Sr2Au4CuSi3 in P-4m2, neutral Au vacancy (site 2 of 3), 30-atom cell, from the pure elements; MS0 (remark: doubtful: it includes the strain energy of another functional's geometry); defect formation energy: 1.44 eV
rhombohedral Zr2Al2Si2C5 in R-3m, neutral Al(Zr), 33-atom host supercell, chemical potentials taken from the elemental phases; LDA (remark: doubtful: it includes the strain energy of another functional's geometry); defect formation energy: 2.79 eV
Pt5PdZn2 in Pbam, neutral Zn-on-Pt antisite (site 3 of 3), 32-atom cell, from the pure elements; SevenNet-l3i5 (machine-learned potential); defect formation energy: -0.74 eV
monoclinic Rb2PdPtO4 in Pm, neutral V(Pt), 32-atom host supercell, chemical potentials taken from the elemental phases; HSE06 (remark: doubtful: it includes the strain energy of another functional's geometry); defect formation energy: 3.80 eV
orthorhombic Ir3Ni5 in Cmmm, neutral V(Ir) (next to 2 Ir and 10 Ni), 32-site supercell, μ_Ni at the Ni-rich limit; r2SCAN; defect formation energy: 1.68 eV
LaBiTe in Pnma, neutral Bi vacancy, 24-atom cell, from the pure elements; HSE06 (remark: doubtful: it includes the strain energy of another functional's geometry); defect formation energy: 1.65 eV
PbAl2TiO6 in C2/c, neutral H interstitial, 40-atom cell, from the pure elements; SevenNet-l3i5+D3(BJ) (machine-learned potential); defect formation energy: 0.48 eV
rhombohedral Ga3PSb2 in R3, neutral O(i), 24-atom host supercell, chemical potentials taken from the elemental phases; r²SCAN+D3(BJ)-ATM; defect formation energy: -2.06 eV
trigonal PtCuAl in P-3m1, neutral V(Cu) (site 2 of 2), 36-atom host supercell, chemical potentials taken from the elemental phases; r²SCAN+D3(BJ)-ATM (remark: doubtful); defect formation energy: 0.06 eV
Sn3Si4 in C2/m, neutral Sn interstitial, 42-atom cell, Si-rich; vdW-DF-cx (remark: doubtful: it includes the strain energy of another functional's geometry); defect formation energy: 1.96 eV
monoclinic TaW2S4Se2 in Cm, neutral V(Se) (next to 1 Ta and 2 W), 27-atom host supercell, chemical potentials taken from the elemental phases; LDA (remark: doubtful: it includes the strain energy of another functional's geometry); defect formation energy: 3.10 eV
monoclinic SnGe8Si3 in Pm, neutral Si(Ge) (site 8 of 8), 24-atom host supercell, chemical potentials taken from the elemental phases; HSE06 (remark: doubtful: it includes the strain energy of another functional's geometry); defect formation energy: 0.03 eV
tetragonal Au5Cu4Al in P4/mmm, neutral Au(Cu) (next to 1 Al, 8 Au and 5 Cu), 40-atom host supercell, chemical potentials taken from the elemental phases; PET-MAD-S 1.6 (machine-learned potential); defect formation energy: 0.29 eV
monoclinic Sn4Ge3Si9 in Pm, neutral V(Ge) (next to 2 Ge, 1 Si and 1 Sn), 32-atom host supercell, chemical potentials taken from the elemental phases; PBEsol (remark: doubtful); defect formation energy: 1.44 eV
monoclinic ScHf5N6 in C2/m, neutral V(N) (site 2 of 2), 36-atom host supercell, chemical potentials taken from the elemental phases; r2SCAN (remark: doubtful); defect formation energy: 3.69 eV
tetragonal Sr3Ca4 in I4/mmm, neutral V(Sr) (next to 6 Ca and 8 Sr), 35-site supercell, μ_Ca at the Ca-rich limit; HSE06 (remark: doubtful: it includes the strain energy of another functional's geometry); defect formation energy: 0.91 eV
orthorhombic Zr4TaNb3N8 in Amm2, neutral V(Nb) (site 1 of 3), 32-atom host supercell, chemical potentials taken from the elemental phases; MACE-MPA-0 (machine-learned potential); defect formation energy: 1.85 eV
orthorhombic SrCu2Al3 in Cmcm, neutral V(Sr), 24-atom host supercell, chemical potentials taken from the elemental phases; PET-OMat-S (machine-learned potential); defect formation energy: 2.06 eV
trigonal Ga3NPAs in P3m1, neutral As(i), 36-atom host supercell, chemical potentials taken from the elemental phases; PBEsol (remark: doubtful: the cells may differ in a second way, such as a distortion that only some of them made, so their differences needn't come from the stated change); defect formation energy: -0.07 eV
trigonal In2GaAl3As6 in P31m, neutral H(i), 36-atom host supercell, chemical potentials taken from the elemental phases; r2SCAN (remark: doubtful); defect formation energy: 2.02 eV
orthorhombic indium arsenate in Cmcm, neutral V(O) (3-fold site), 36-atom host supercell, chemical potentials taken from the elemental phases; MACE-MPA-0 (machine-learned potential); defect formation energy: 2.92 eV
monoclinic TaNbAsP in Pc, neutral V(As) (site 2 of 2), 32-atom host supercell, chemical potentials taken from the elemental phases; r²SCAN+SOC (remark: doubtful: it includes the strain energy of another functional's geometry); defect formation energy: 3.95 eV
rhombohedral MgY2HfO6 in R3, neutral V(O) (site 1 of 2), 40-atom host supercell, chemical potentials taken from the elemental phases; r2SCAN; defect formation energy: 7.17 eV
Cd8Se5Te3 in Pm, neutral Te-on-Se antisite (site 2 of 5), 32-atom cell, from the pure elements; PET-OMAD-S+D3(BJ) (machine-learned potential); defect formation energy: 0.43 eV